- K3PrBi2Se6 (C2/m): r2SCAN+rVV10 (remark: 4f levels left out) E_above_hull 1 meV atom⁻¹, ρ_calc 5.25 g cm⁻³, formation energy with SOC -1.248 eV/atom